First-principles data

Q: What does HSE06 give for a defect pair of a substitutional Mg impurity and a substitutional Be impurity in cubic diamond (carbon) (charge -1, spin 1/2, about Cs symmetry, nucleus: C with 4 C at 1.50 to 1.55 Å, 1.5 Å from the atom with the most spin, mean of 2 alike)?
A: The ¹³C Fermi contact term a is -13.0 MHz, the ¹³C anisotropic hyperfine parameter b (A∥ = a + 2b) is 2.12 MHz, the spin density integrated over the atom's Voronoi cell is 0.005 electrons, the l = 0 projected spin population in the atom's PAW sphere is -0.002 electrons and the spin-up minus spin-down p occupation in the atom's PAW sphere is -0.004 electrons.

Task: estimate the PBEsol on HSE06 geometries result for Re on Si's site in 4H-SiC (space group P63mc) (4H polytype, charge +1, spin 1, on the quasi-cubic site of Si, about C3v symmetry, nucleus: C with 3 Si at 1.89 to 1.91 Å and 1 Re at 1.97 Å, 1.97 Å from the atom with the most spin, mean of 3 alike).
Answer: ¹³C Fermi contact term a -9.11 MHz, ¹³C anisotropic hyperfine parameter b (A∥ = a + 2b) -0.78 MHz and spin density integrated over the atom's Voronoi cell 0.065 electrons